Calculations on CrRh4ZnGa2 (space group P4/mmm) with r2SCAN yield a shear modulus of 88.9 GPa, an elastic modulus of 234 GPa, a Poisson ratio (ν) of 0.31, a theoretical density of 10.3 g/cm³, a bulk modulus (K) of 208 GPa and an A_U of 0.64.

Calculations on VAlGe (space group P3212) with r2SCAN yield a (ρλ)_max (worst transport axis) of 39.6 ×10⁻¹⁶ Ω m².

Calculations on VMn2Co3 (space group Cmmm) with r2SCAN yield an unscreened plasma frequency of 2.47 eV, a square root of the mean-square Fermi velocity of 2.74 ×10⁵ m/s, a λ × ρ_0 of 24.1 ×10⁻¹⁶ Ω m², a smallest principal plasma frequency of 2.38 eV, a max. plasma freq. of 2.61 eV and a best-axis ρλ of 21.5 ×10⁻¹⁶ Ω m².

Calculations on Sc3GaS6 (space group Cmc2_1) with r2SCAN yield a bulk modulus B of 76 GPa.